With OFR2, we obtain for the (110) facet of tetragonal MgIr$_{4}$ (space group I4/m, no. 87) (film thickness 4.3 Å) a work function φ of 4.71 eV. With BEEF-vdW, we obtain for the (0001) facet of trigonal La$_{2}$Pd$_{6}$Zn (space group P-3m1, no. 164) (film thickness 11.7 Å) a work function φ of 4.68 eV. Calculations on the (100) facet of monoclinic ZrPd$_{6}$Au$_{2}$ (space group C2/m, no. 12) (film thickness 16.8 Å) with TASK yield a work function φ of 4.35 eV. Calculations on the (110) facet of tetragonal TiNb (space group P4/mmm, no. 123) (film thickness 14.5 Å) with HSE12 yield a work function φ of 4.84 eV. Calculations on the (11-20) surface of Ba4PdCuZn2 (space group P-6m2) (6.7 Å film) with GGA-PBEsol yield a work function φ of 2.62 eV. Calculations on the (100) facet of tetragonal HfNb$_{2}$VC$_{4}$ (space group I4/mmm, no. 139) (film thickness 8.9 Å) with HSE06 (remark: doubtful) yield a work function φ of 3.56 eV. Calculations on the (110) facet of tetragonal Rh$_{2}$ZnGe (space group P4/mmm, no. 123) (film thickness 4.2 Å) with r²SCAN yield a work function φ of 4.75 eV. Calculations on the (100) surface of BaSrCa2Sb2O (space group I4mm) (7.2 Å film) with GGA-PBEsol yield a work function φ of 3.19 eV. Calculations on the (001) surface of PuPt (space group Cmcm) (4.2 Å film) with PBEsol+SOC yield a work function φ of 3.47 eV. Calculations on the (010) surface of RuB (space group Immm) (12.3 Å film) with vdW-DF3-opt2 yield a work function φ of 5.71 eV. With r²SCAN, we obtain for a (001) slab of La$_{4}$GeSb (with a thickness of about 9 Å, orientation given in the ordered crystal's own axes) a work function φ of 3.48 eV. With rev-vdW-DF2, we obtain for the (100) facet of tetragonal Ba$_{2}$Y$_{2}$Bi$_{2}$S (space group I4/mmm, no. 139) (film thickness 7.7 Å) a work function φ of 2.94 eV.